First-principles data

Q: What does PET-MAD-S 1.6 (machine-learned potential) give for zinc-site mercury in ordered Cd0.75Zn0.25S (space group R3m) (substituted fraction x = 1/4)?
A: The substitution energy E_sub is 1.3 eV.

Q: What does r2SCAN meta-GGA give for a (100) slab of Ta2Ni3 (space group P4/nmm) (6.3 Å thick film)?
A: The surface energy σ is 3.1 J/m².

Q: What does DFT (PBEsol) give for the (001) surface of V2O3 (space group C2/m) (12.9 Å film)?
A: The DOS within ~0.2 eV of EF is 0.603 states/eV per atom, the DOS spin polarization near EF is 18.87 % and the maximum local spin moment is 0.905 μ_B.

Q: What does SCAN+rVV10 give for neutral copper in an interstitial position in ordered Hf0.5Zr0.5SnS4 (space group P2/m) (24-atom supercell) (remark: doubtful)?
A: The total magnetic moment per cell is 0.406 μ_B and the maximum local spin moment is 0.055 μ_B.

Q: What does DFT (PBEsol) give for a neutral missing barium atom (next to 4 Cu and 8 Ge) in Ba2CuGe3 (space group Fmmm) (24-atom supercell, elemental reference states)?
A: The defect formation enthalpy ΔHf is 3.2 eV.

Task: estimate the DFT (PBEsol) result for ZrAgAl (space group P63/mmc).
Answer: bulk modulus B 117 GPa

Q: What does DFT (PBEsol) give for a (110) slab of Y6AsN2S2 (space group C2/m) (5.3 Å thick film)?
A: The surface energy σ is 1.2 J/m².

Task: estimate the rev-vdW-DF2 result for Bi substituting for Hg (site 1 of 2) in BeHg3S4 (space group I-42m) (1 in 24).
Answer: computed width of the largest electronic gap close to EF 0.541 eV and computed occupied-unoccupied gap 0.000 eV

Q: What does PET-MAD-S 1.6 (machine-learned potential) give for Sc3Pd2 (space group P4/mbm)?
A: The C44 is 34.68 GPa and the Poisson's ratio (Hill) is 0.422.

Task: estimate the HSE06 hybrid DFT result for Sb substituting for In in Ni3In (space group P63/mmc) (1 in 6).
Answer: DOS within ~0.4 eV of EF 0.342 states/eV per atom, DOS spin polarization near EF -28.91 % and maximum local spin moment 0.620 μ_B

Task: estimate the DFT (PBEsol) result for Ta2Ru3Rh3 (space group Pm).
Answer: DOS within ~0.4 eV of EF 0.927 states/eV per atom and E_mix (ref. TaRh3 and TaRu3, both P63/mmc) -1.416 meV atom⁻¹

Task: estimate the BEEF-vdW result for MgHfZn (space group P4/nmm).
Answer: bulk modulus B 66 GPa

Q: What does HSE12s give for selenium-site arsenic (site 2 of 3) in a sheet of PdSe6I2 (substituted fraction x = 1/24)?
A: The E_vac − E_CBM is 4.8 eV.

Task: estimate the r2SCAN meta-GGA result for oxygen-site sulfur (site 2 of 4) in Ba4Ti3O10 (space group Fmm2) (substituted fraction x = 1/20).
Answer: a-axis length 5.644 Å, cell parameter along the b axis 33.16 Å, unit cell dimension c 5.651 Å, mean shortest interatomic distance from the doping site 3.088 Å and atomic volume change ΔΩ/Ω0 11.15 %

Q: What does DFT (PBEsol) give for a (101) slab of Ti4RuPd (space group P4/mmm) (11.7 Å thick film)?
A: The DOS within ~0.2 eV of EF is 0.907 states/eV per atom.

Task: estimate the HSE06 hybrid DFT result for ZrMoN2 (space group P31m).
Answer: computed band gap Eg 0.3 eV